Relaxed structures from a DFT study of the reaction H2(g) + Cl* → H* + HCl(g) (exchange with a surface group; the molecule's H atom bonds to the surface group's Cl atom, and the rest of the molecule stays on the surface) at a surface In atom on otherwise clean InP(110)

They can include metastable forms and reference structures, such as a clean host or a free molecule. Learned potentials proposed many of the starting structures, and made any amorphous part.

A slab (ClH13In30P30), relaxed in r2SCAN+rVV10 with the first 24 atoms held:
74
Lattice="12.4857 0 0 0 11.7716 0 0 0 30" pbc="T T F"
H 0 1.01 6
H 4.162 1.01 6
H 8.324 1.01 6
H 0 6.896 6
H 4.162 6.896 6
H 8.324 6.896 6
H 2.081 3.589 6.261
H 6.243 3.589 6.261
H 10.405 3.589 6.261
H 2.081 9.475 6.261
H 6.243 9.475 6.261
H 10.405 9.475 6.261
In 0 0 7.429
In 4.162 0 7.429
In 8.324 0 7.429
P 2.081 4.414 7.429
P 6.243 4.414 7.429
P 10.405 4.414 7.429
In 0 5.886 7.429
In 4.162 5.886 7.429
In 8.324 5.886 7.429
P 2.081 10.3 7.429
P 6.243 10.3 7.429
P 10.405 10.3 7.429
P 0.003 1.385 9.538
P 4.164 1.382 9.541
P 8.322 1.398 9.525
In 2.085 2.858 9.464
In 6.238 2.868 9.48
In 10.408 2.863 9.478
P 0.002 7.288 9.525
P 4.163 7.27 9.538
P 8.32 7.274 9.536
In 2.093 8.755 9.484
In 6.237 8.752 9.48
In 10.398 8.751 9.477
P 2.086 4.325 11.555
P 6.243 4.304 11.591
P 10.402 4.31 11.589
In 4.178 5.799 11.605
In 8.318 5.792 11.588
In 12.479 5.793 11.559
P 2.085 10.176 11.613
P 6.255 10.189 11.593
P 10.393 10.196 11.584
In 0.002 11.657 11.579
In 4.168 11.661 11.59
In 8.321 11.692 11.574
In 2.097 2.804 13.609
P 12.481 7.316 13.626
P 4.182 1.373 13.684
P 8.304 1.416 13.652
P 12.474 1.392 13.659
In 10.392 2.865 13.73
P 4.178 7.246 13.682
P 8.316 7.261 13.688
In 6.231 8.755 13.748
In 10.377 8.768 13.734
In 6.223 2.916 13.766
In 2.125 8.746 13.784
In 12.306 5.484 15.3
In 0.004 11.261 15.309
In 8.316 11.292 15.303
In 8.299 5.378 15.367
In 4.169 11.241 15.353
P 2.111 4.436 15.594
In 4.389 5.751 15.738
P 6.264 4.095 16.015
P 10.381 4.111 15.998
P 2.069 10.03 16.001
P 6.266 10.024 15.978
P 10.396 10.045 15.954
H 1.96 3.559 16.695
Cl 4.107 7.138 17.65

A slab (ClH15In30P30), relaxed in r2SCAN+rVV10 with the first 24 atoms held:
76
Lattice="12.4857 0 0 0 11.7716 0 0 0 30" pbc="T T F"
H 0 1.01 6
H 4.162 1.01 6
H 8.324 1.01 6
H 0 6.896 6
H 4.162 6.896 6
H 8.324 6.896 6
H 2.081 3.589 6.261
H 6.243 3.589 6.261
H 10.405 3.589 6.261
H 2.081 9.475 6.261
H 6.243 9.475 6.261
H 10.405 9.475 6.261
In 0 0 7.429
In 4.162 0 7.429
In 8.324 0 7.429
P 2.081 4.414 7.429
P 6.243 4.414 7.429
P 10.405 4.414 7.429
In 0 5.886 7.429
In 4.162 5.886 7.429
In 8.324 5.886 7.429
P 2.081 10.3 7.429
P 6.243 10.3 7.429
P 10.405 10.3 7.429
P 0.001 1.385 9.538
P 4.164 1.382 9.541
P 8.323 1.397 9.526
In 2.085 2.856 9.463
In 6.239 2.867 9.48
In 10.406 2.864 9.48
P 0.003 7.287 9.526
P 4.163 7.27 9.538
P 8.321 7.273 9.536
In 2.092 8.755 9.485
In 6.238 8.751 9.48
In 10.398 8.751 9.477
P 2.086 4.324 11.554
P 6.244 4.303 11.592
P 10.403 4.311 11.591
In 4.178 5.797 11.604
In 8.318 5.792 11.59
In 12.48 5.792 11.561
P 2.085 10.176 11.614
P 6.255 10.187 11.595
P 10.393 10.196 11.585
In 0.001 11.658 11.579
In 4.169 11.66 11.59
In 8.32 11.69 11.576
In 2.097 2.805 13.609
P 12.482 7.314 13.629
P 4.182 1.372 13.684
P 8.305 1.414 13.654
P 12.476 1.392 13.66
In 10.393 2.864 13.732
P 4.177 7.244 13.684
P 8.316 7.26 13.69
In 10.378 8.766 13.736
In 6.223 2.913 13.766
In 2.126 8.745 13.786
In 6.229 8.753 13.751
In 12.306 5.483 15.304
In 0.004 11.26 15.31
In 8.314 11.29 15.306
In 8.298 5.375 15.371
In 4.168 11.24 15.354
P 2.111 4.435 15.596
In 4.389 5.75 15.742
P 6.263 4.092 16.017
P 10.381 4.109 16.001
P 2.069 10.029 16.002
P 6.265 10.022 15.981
P 10.395 10.043 15.955
H 1.96 3.556 16.697
Cl 4.109 7.139 17.652
H 5.57 11.343 21.749
H 5.926 10.764 22.045

A slab (ClH15In30P30), relaxed in r2SCAN+rVV10 with the first 24 atoms held:
76
Lattice="12.4857 0 0 0 11.7716 0 0 0 30" pbc="T T F"
H 0 1.01 6
H 4.162 1.01 6
H 8.324 1.01 6
H 0 6.896 6
H 4.162 6.896 6
H 8.324 6.896 6
H 2.081 3.589 6.261
H 6.243 3.589 6.261
H 10.405 3.589 6.261
H 2.081 9.475 6.261
H 6.243 9.475 6.261
H 10.405 9.475 6.261
In 0 0 7.429
In 4.162 0 7.429
In 8.324 0 7.429
P 2.081 4.414 7.429
P 6.243 4.414 7.429
P 10.405 4.414 7.429
In 0 5.886 7.429
In 4.162 5.886 7.429
In 8.324 5.886 7.429
P 2.081 10.3 7.429
P 6.243 10.3 7.429
P 10.405 10.3 7.429
P 0 1.386 9.539
P 4.163 1.382 9.54
P 8.322 1.396 9.526
In 2.084 2.856 9.464
In 6.239 2.866 9.478
In 10.406 2.865 9.481
P 0.002 7.286 9.526
P 4.163 7.271 9.538
P 8.321 7.273 9.536
In 2.091 8.755 9.485
In 6.239 8.751 9.48
In 10.398 8.751 9.477
P 2.084 4.325 11.556
P 6.243 4.303 11.588
P 10.402 4.311 11.594
In 4.178 5.797 11.603
In 8.317 5.793 11.591
In 12.478 5.792 11.562
P 2.083 10.176 11.614
P 6.254 10.187 11.595
P 10.394 10.196 11.586
In 0.001 11.661 11.583
In 4.167 11.659 11.588
In 8.321 11.689 11.575
In 2.098 2.81 13.614
P 12.479 7.316 13.629
P 4.178 1.372 13.68
P 8.309 1.415 13.65
P 12.475 1.396 13.666
In 10.393 2.871 13.741
P 4.177 7.244 13.683
P 8.312 7.256 13.688
In 10.372 8.765 13.735
In 6.223 2.907 13.756
In 2.124 8.744 13.784
In 6.23 8.753 13.752
In 12.301 5.489 15.309
In 0.003 11.257 15.311
In 8.313 11.294 15.305
In 8.288 5.388 15.391
In 4.166 11.243 15.35
P 2.111 4.447 15.603
In 4.4 5.741 15.731
P 6.262 4.073 16.005
P 10.378 4.116 16.011
P 2.069 10.027 16.001
P 6.263 10.03 15.98
P 10.392 10.042 15.956
H 1.964 3.566 16.703
H 7.698 7.125 17.537
H 8.438 7.227 17.484
Cl 4.247 7.148 17.648

A slab (ClH15In30P30), relaxed in r2SCAN+rVV10 with the first 24 atoms held:
76
Lattice="12.4857 0 0 0 11.7716 0 0 0 30" pbc="T T F"
H 0 1.01 6
H 4.162 1.01 6
H 8.324 1.01 6
H 0 6.896 6
H 4.162 6.896 6
H 8.324 6.896 6
H 2.081 3.589 6.261
H 6.243 3.589 6.261
H 10.405 3.589 6.261
H 2.081 9.475 6.261
H 6.243 9.475 6.261
H 10.405 9.475 6.261
In 0 0 7.429
In 4.162 0 7.429
In 8.324 0 7.429
P 2.081 4.414 7.429
P 6.243 4.414 7.429
P 10.405 4.414 7.429
In 0 5.886 7.429
In 4.162 5.886 7.429
In 8.324 5.886 7.429
P 2.081 10.3 7.429
P 6.243 10.3 7.429
P 10.405 10.3 7.429
P -0.001 1.386 9.536
P 4.163 1.383 9.539
P 8.322 1.396 9.528
In 2.083 2.855 9.461
In 6.239 2.866 9.48
In 10.405 2.866 9.481
P 0 7.285 9.526
P 4.162 7.271 9.537
P 8.321 7.272 9.536
In 6.24 8.749 9.478
In 10.398 8.75 9.475
In 2.089 8.754 9.486
P 2.085 4.322 11.55
P 6.242 4.303 11.593
P 10.401 4.31 11.596
In 4.177 5.796 11.601
In 8.317 5.793 11.592
In 12.478 5.79 11.563
P 2.083 10.178 11.614
P 6.254 10.185 11.594
P 10.389 10.195 11.582
In 4.17 11.658 11.586
In 8.317 11.692 11.581
In 12.483 11.657 11.577
In 2.092 2.795 13.598
P 12.483 7.313 13.624
P 4.182 1.37 13.679
P 8.304 1.417 13.659
P 12.467 1.389 13.657
In 10.393 2.872 13.742
P 4.175 7.244 13.68
P 8.317 7.261 13.69
In 6.228 8.749 13.748
In 10.381 8.765 13.731
In 6.221 2.914 13.768
In 2.122 8.745 13.786
In 12.313 5.511 15.335
In 0 11.26 15.31
In 8.31 11.288 15.307
In 8.298 5.379 15.374
In 4.166 11.241 15.35
P 2.11 4.421 15.58
In 4.374 5.743 15.732
P 6.26 4.101 16.018
P 10.384 4.12 16.007
P 2.067 10.034 16.002
P 6.259 10.02 15.979
P 10.393 10.041 15.952
H 1.976 3.552 16.69
H 0.7 7.105 17.432
H 12.448 7.244 17.438
Cl 4.002 7.117 17.646

A slab (H14In30P30), relaxed in r2SCAN+rVV10 with the first 24 atoms held:
74
Lattice="12.4857 0 0 0 11.7716 0 0 0 30" pbc="T T F"
H 0 1.01 6
H 4.162 1.01 6
H 8.324 1.01 6
H 0 6.896 6
H 4.162 6.896 6
H 8.324 6.896 6
H 2.081 3.589 6.261
H 6.243 3.589 6.261
H 10.405 3.589 6.261
H 2.081 9.475 6.261
H 6.243 9.475 6.261
H 10.405 9.475 6.261
In 0 0 7.429
In 4.162 0 7.429
In 8.324 0 7.429
P 2.081 4.414 7.429
P 6.243 4.414 7.429
P 10.405 4.414 7.429
In 0 5.886 7.429
In 4.162 5.886 7.429
In 8.324 5.886 7.429
P 2.081 10.3 7.429
P 6.243 10.3 7.429
P 10.405 10.3 7.429
P -0.001 1.386 9.536
P 4.164 1.385 9.537
P 8.322 1.394 9.529
In 2.083 2.856 9.462
In 6.241 2.866 9.478
In 10.405 2.864 9.48
P 0 7.287 9.525
P 4.163 7.265 9.544
P 8.323 7.273 9.536
In 6.238 8.747 9.476
In 2.093 8.751 9.482
In 10.398 8.753 9.477
P 2.085 4.324 11.551
P 6.245 4.303 11.588
P 10.402 4.305 11.597
In 4.18 5.795 11.618
In 8.319 5.792 11.591
In 12.477 5.789 11.559
P 2.084 10.18 11.606
P 6.251 10.184 11.591
P 10.392 10.199 11.585
In 0.001 11.661 11.58
In 4.17 11.661 11.581
In 8.315 11.69 11.582
In 2.1 2.82 13.614
P -0.001 7.314 13.624
P 4.182 1.38 13.672
P 8.291 1.414 13.661
P 12.483 1.389 13.668
In 10.391 2.851 13.735
P 4.177 7.215 13.711
P 8.317 7.259 13.689
In 6.218 8.734 13.734
In 10.38 8.761 13.728
In 6.213 2.934 13.773
In 2.14 8.732 13.759
In 12.312 5.47 15.29
In 0.005 11.247 15.307
In 4.169 11.251 15.332
In 8.315 11.282 15.304
In 8.289 5.368 15.367
P 2.13 4.455 15.6
In 4.374 5.856 15.889
P 6.232 4.128 16.005
P 10.38 4.109 15.995
P 2.082 10.022 15.981
P 6.254 10.018 15.964
P 10.396 10.033 15.954
H 1.937 3.564 16.686
H 4.146 6.854 17.281
